- BiAuO₂ [C2/c]: r²SCAN total magnetic moment per atom 0.0 μ_B/atom
- Bi₃InS₆ [R3m]: r²SCAN crystallographic density Dx 5.90 g/cm³, formation energy with respect to competing phases 38 meV per atom, cohesive energy of the solid 3.16 eV per atom
- LiMg14AlO16 [P4/mmm], elements: metals: r²SCAN lowest antisite pair formation energy 0.38 eV
- Hf₄ON [P2₁/c]: r²SCAN modulus of rigidity 117 GPa, tensile modulus 291 GPa
- cubic Bi₂Sn₂O₇: r2SCAN+rVV10 ΔHf -1.7 eV per atom
- TaCo₃Ga₂ [P3̄m1]: PBEsol bulk elastic modulus 214 GPa
- Cu₂₄Al₇Pb [Imm2]: LDA modulus of rigidity 55 GPa, tensile modulus 148 GPa
- FeNi9Ga2 [P4/mmm]: r²SCAN volume 11 Å³/atom